{"formula": "unpassivated MgO(100) surface", "case": "etch step NF3(g) → F (on 1 Mg) + NF2 (on 3 Mg and 1 O), with the surface's O-Mg and Mg-O parted (NF3 breaking its N-F bond), supercell cross-section 1.41 nm²", "xc": "rev-vdW-DF2//r2SCAN+rVV10", "remark": "not checked against measurements", "adsorption energy before reaction (negative if bound) [eV]": -0.23, "reaction energy (from the separated reactants to the product) [eV]": -0.73}
{"formula": "β-Si3N4(0001) with 6.0 NH2 and 6.0 NH per nm²", "case": "etch step (*N)2(*NH)SiF + HF(g) → (*N)2SiF2···*NH2 (HF adding across the Si-N back bond (to *NH); biaxially strained by -2%), 1.44 nm² cell", "xc": "r2SCAN+rVV10", "remark": "not checked against measurements", "adsorption energy before reaction (negative if bound) [eV]": -0.83}
{"formula": "H-terminated GaN(0001)-(2×2) with N adatoms", "case": "reaction Mg(C5H5)2(g) + H* → MgC5H5* + C5H6(g) (exchange with a surface group; the molecule's C atom bonds to the surface group's H atom, and the rest of the molecule stays on the surface) at a surface N adatom, periodic surface cell, 1.05 nm²", "xc": "r2SCAN+rVV10", "remark": "not checked against measurements; a bond of the adsorbed molecule has already changed", "adsorption energy before reaction (negative if bound) [eV]": -1.02}
{"formula": "hydrogen-terminated Ge(001)-2×1 surface", "case": "reaction SnCl2(g) + H* → SnHCl2* (insertion in a surface bond) at a surface Sn atom next to Ge, periodic surface cell, 2.56 nm²", "xc": "HSE06-D3(BJ)//r2SCAN+rVV10 with a CCSD(T) cluster correction", "remark": "not checked against measurements", "adsorption energy before reaction (negative if bound) [eV]": -0.86, "reaction energy (from the separated reactants to the product) [eV]": -0.88}
{"formula": "(101) surface of α-cristobalite SiO2 with a single-silanol density of 4.9 nm⁻²", "case": "etch step (*CH2)2(*O)SiF + H(g) → (*CH2)2SiF• + *OH (H• breaking the Si-O back bond, from the O side; CH2 in place of two of the site's O neighbours), supercell cross-section 1.63 nm²", "xc": "HSE06-D3(BJ)//r2SCAN+rVV10", "remark": "not checked against measurements", "adsorption energy before reaction (negative if bound) [eV]": -0.05, "reaction energy (from the separated reactants to the product) [eV]": 1.15, "reaction energy (from the separated reactants to the product, at the best site found) [eV]": 0.87}
{"formula": "bare amorphous Al2O3", "case": "etch step CH3Cl(g) → CH3 (on 1 O) + Cl (on 1 Al), with the surface's O-Al and O-Al formed, and O-Al parted (CH3Cl breaking its C-Cl bond), 1.11 nm² cell", "xc": "rev-vdW-DF2//r2SCAN+rVV10", "remark": "not checked against measurements; one patch of a glass that a learned potential made", "adsorption energy before reaction (negative if bound) [eV]": -0.77, "reaction energy (from the separated reactants to the product) [eV]": -1.54}
{"formula": "Si(110) surface with each topmost Si atom bonded to one F atom", "case": "etch step Cl2(g) → Cl (on a further Si and its neighbour Si) + Cl (on the site's own Si), with the surface's Si-Si parted (the first reaction of Cl2 near the Si-Si chain bond of (*Si)(*SiF)2SiF), supercell cross-section 1.25 nm²", "xc": "RPBE//r2SCAN+rVV10", "remark": "not checked against measurements", "adsorption energy before reaction (negative if bound) [eV]": 0.23, "reaction energy (from the separated reactants to the product) [eV]": 0.14}
{"formula": "hydroxylated monoclinic HfO2(-111), with 2.3 terminal OH and 2.3 bridging OH per nm²", "case": "reaction O-H* + NbCl5 → O-NbCl4* + HCl (first ligand exchange), 1.31 nm² cell", "xc": "r2SCAN+rVV10", "remark": "not checked against measurements; includes a rearrangement of the surface; other bonds change too", "adsorption energy before reaction (negative if bound) [eV]": -3.03}
{"formula": "bare TiN(100)", "case": "etch step CH3Cl(g) → CH3 (on 1 Ti) + Cl (on 1 Ti) (CH3Cl breaking its C-Cl bond), 1.16 nm² cell", "xc": "RPBE//r2SCAN+rVV10", "remark": "not checked against measurements; its electronic state is in doubt", "adsorption energy before reaction (negative if bound) [eV]": 0.13, "reaction energy (from the separated reactants to the product) [eV]": -1.22}
{"formula": "bare anatase TiO2(101)", "case": "reaction Zr(NMe2)4 → Zr(NMe2)3* + NMe2* (dissociative adsorption), 1.16 nm² cell", "xc": "RPBE//r2SCAN+rVV10", "remark": "not checked against measurements", "adsorption energy before reaction (negative if bound) [eV]": 0.40, "reaction energy (from the separated reactants to the product) [eV]": 0.57, "reaction energy (from the separated reactants to the product, at the best site found) [eV]": -0.05}
{"formula": "MgCl2(10-14) slab", "case": "ligand transfer Cl* + Htfac → tfac* + HCl (tfac = trifluoroacetylacetonate), which hands tfac to a top Mg atom (originally bonded to 5 Cl), 1.56 nm^2 surface supercell", "xc": "HSE06-D3(BJ)//r2SCAN+rVV10", "remark": "not checked against measurements", "adsorption energy before reaction (negative if bound) [eV]": -0.98, "reaction energy (from the separated reactants to the separated products) [eV]": -0.04, "reaction energy (from the separated reactants to the adsorbed products, before desorption) [eV]": 0.21}
{"formula": "clean (111) surface of rhodium", "case": "etch step CCl4(g) → CCl3 (on 2 Rh) + Cl (on 3 Rh), where the CCl3 is held only through its Cl, with no bond from its C to the surface (CCl4 breaking its C-Cl bond), 0.99 nm^2 surface supercell", "xc": "r2SCAN+rVV10", "remark": "not checked against measurements; r2SCAN+rVV10's magnetism here may be an artefact", "adsorption energy before reaction (negative if bound) [eV]": -1.29}
{"formula": "fluorinated bixbyite In2O3(111), with 3.4 F per nm²", "case": "ligand transfer F* + SiCl4 → Cl* + SiFCl3, which hands Cl to a top In atom (originally bonded to 3 O and 3 F), 1.78 nm² cell", "xc": "rev-vdW-DF2//r2SCAN+rVV10", "remark": "not checked against measurements; the reagent may bind far more strongly at the surface's O", "adsorption energy before reaction (negative if bound) [eV]": -0.36}
{"formula": "bare InN(10-10)", "case": "reaction GaCl3(g) → GaCl2* + Cl* (dissociative adsorption; GaCl2 goes to the N atom and Cl to the In atom) at two bonded surface atoms (bare In and bare N), periodic surface cell, 1.61 nm²", "xc": "r2SCAN+rVV10", "remark": "not checked against measurements", "adsorption energy before reaction (negative if bound) [eV]": -3.61, "reaction energy (from the separated reactants to the product, at the best site found) [eV]": -0.80}
{"formula": "clean Ge(001)-2×1", "case": "reaction GeH3SiH3(g) → GeH2SiH3* + H* (dissociative adsorption) at the two atoms of one dimer (bare Ge and bare Ge), 2.56 nm² cell", "xc": "rev-vdW-DF2//r2SCAN+rVV10", "remark": "not checked against measurements", "adsorption energy before reaction (negative if bound) [eV]": -0.51, "reaction energy (from the separated reactants to the product) [eV]": -1.55}
{"formula": "CaF2(111) slab", "case": "ligand transfer F* + HCl → Cl* + HF, which hands Cl to a top Ca atom (originally bonded to 7 F), 1.52 nm^2 surface supercell", "xc": "ωB97M-V//r2SCAN+rVV10", "remark": "not checked against measurements", "adsorption energy before reaction (negative if bound) [eV]": -0.26, "reaction energy (from the separated reactants to the separated products) [eV]": -0.20, "reaction energy (from the separated reactants to the adsorbed products, before desorption) [eV]": -0.56, "desorption energy of the gaseous product [eV]": 0.36}
{"formula": "4H-SiC(11-20) slab with the remaining surface sites capped by H atoms", "case": "reaction CH3Cl(g) → CH3* + Cl* (dissociative adsorption; CH3 goes to the C atom and Cl to the Si atom) at two bonded surface atoms (bare Si and bare C), slab area 1.07 nm² per cell", "xc": "r2SCAN+rVV10", "remark": "not checked against measurements", "adsorption energy before reaction (negative if bound) [eV]": -0.71, "reaction energy (from the separated reactants to the product) [eV]": -3.61}
{"formula": "amorphous-phase HfF4", "case": "ligand transfer F* + SiCl3(CH3) → Cl* + SiFCl2(CH3), which hands Cl to a top Hf atom (originally bonded to 6 F), 1.39 nm^2 surface supercell", "xc": "RPBE//r2SCAN+rVV10", "remark": "not checked against measurements; one site of one small amorphous model", "adsorption energy before reaction (negative if bound) [eV]": 0.30, "reaction energy (from the separated reactants to the separated products) [eV]": -0.12, "reaction energy (from the separated reactants to the adsorbed products, before desorption) [eV]": 0.38, "desorption energy of the gaseous product [eV]": -0.50}
{"formula": "fluorinated β-Ga2O3(010), θ(F) = 11.6 nm⁻²", "case": "ligand transfer F* + B(CH3)3 → CH3* + BF(CH3)2, which hands CH3 to a top Ga atom (originally bonded to 3 F and 2 O), 1.37 nm^2 surface supercell", "xc": "HSE06-D3(BJ)//r2SCAN+rVV10", "remark": "not checked against measurements; the surface is metastable, as it has a lower form", "adsorption energy before reaction (negative if bound) [eV]": -0.49, "reaction energy (from the separated reactants to the separated products) [eV]": -0.67, "reaction energy (from the separated reactants to the adsorbed products, before desorption) [eV]": -1.66, "desorption energy of the gaseous product [eV]": 0.99}
{"formula": "6-fold site of α-AlF3(01-12)", "case": "ligand transfer F* + TiCl4 → Cl* + TiFCl3, which hands Cl to a top Al atom (originally bonded to 6 F; already with 1 Cl in place of as many F), 1.92 nm^2 surface supercell", "xc": "rev-vdW-DF2//r2SCAN+rVV10", "remark": "not checked against measurements", "adsorption energy before reaction (negative if bound) [eV]": -1.24}
{"formula": "amorphous Si2N2O with 1.7 NH2, 3.4 OH and 3.4 NH per nm²", "case": "etch step (*N)(*O)2SiF + HF(g) → (*O)2SiF2 + *NH (HF breaking the Si-N back bond, with a neighbouring group of the surface as the proton's relay), at the Si that starts bonded to F at 1.59, O at 1.62, O at 1.62 and N at 1.70 Å, whose 1.70 Å bond breaks, 1.18 nm² cell", "xc": "r2SCAN+rVV10", "remark": "not checked against measurements; one patch of a glass that a learned potential made; one site of one small amorphous model; the surface is metastable, as it has a lower form", "adsorption energy before reaction (negative if bound) [eV]": -0.83}
{"formula": "Si0.5Ge0.5(100) 2×1 with a single Cl bonded to each dimer atom", "case": "etch step (*Ge)2(*GeCl)SiCl + Cl(g) → (*Ge)2SiCl2 + *GeCl• (Cl• breaking the Si-Ge dimer bond, from the Si side), initial first coordination shell of one Si: Cl at 2.04 Å and Ge at 2.38, 2.39, 2.46 Å, in-plane cell area 1.22 nm²", "xc": "r2SCAN+rVV10", "remark": "not checked against measurements; one random arrangement of the alloy; without the halogen atom's spin-orbit coupling", "adsorption energy before reaction (negative if bound) [eV]": -0.26, "reaction energy (from the separated reactants to the product) [eV]": -1.91}
{"formula": "otherwise clean InAs(110)", "case": "reaction AsH2C(CH3)3(g) + Cl* → AsHC(CH3)3* + HCl(g) (exchange with a surface group; the molecule's H atom bonds to the surface group's Cl atom, and the rest of the molecule stays on the surface) at a surface In atom, a neighbouring As bears H, 1.57 nm² cell", "xc": "HSE06-D3(BJ)//r2SCAN+rVV10", "remark": "not checked against measurements", "adsorption energy before reaction (negative if bound) [eV]": -1.33, "reaction energy (from the separated reactants to the separated products) [eV]": 0.54}
{"formula": "SnF4(001) slab", "case": "ligand transfer F* + BCl3 → Cl* + BFCl2, which hands Cl to a top Sn atom (originally bonded to 6 F; already with 1 Cl in place of as many F), 1.65 nm^2 surface supercell", "xc": "ωB97M-V//r2SCAN+rVV10", "remark": "not checked against measurements", "adsorption energy before reaction (negative if bound) [eV]": -0.29, "reaction energy (from the separated reactants to the adsorbed products, before desorption) [eV]": 0.34, "reaction energy (from the separated reactants to the separated products, in the surface's lowest form found) [eV]": 0.04}